DFT results

dissociation of adsorbed SiI3N(CH3)2 into adsorbed N(CH3)2 and SiI3 on the Si-terminated (112) surface of tetragonal MoSi2 by optB88-vdW//rev-vdW-DF2 (remark: not checked against measurements) => reaction energy (each species adsorbed separately) -1.15 eV
reaction Si2* → 2 Si* on Si-terminated TaSi2(10-12) by r2SCAN+rVV10//rev-vdW-DF2 (remark: not checked against measurements; the surface itself rearranges) => reaction energy (each species adsorbed separately) 0.38 eV
dissociation of adsorbed AlH2(N(CH3)3) into adsorbed AlH2 and adsorbed N(CH3)3 on Al/Co-terminated CoAl(110) by RPBE//rev-vdW-DF2 (remark: this method puts whole depositions too far uphill) => reaction energy (each species adsorbed separately) 0.33 eV
otherwise H-terminated 4H-SiC(000-1) with bilayer steps, reaction N2(g) → N2* (addition to dangling bonds; one N atom bonds to each site) at an atom of a step's edge and the lower terrace's nearest (bare Si and bare C), 2.62 nm² cell by r2SCAN+rVV10 (remark: not checked against measurements) => reaction energy (from the separated reactants to the product) -0.66 eV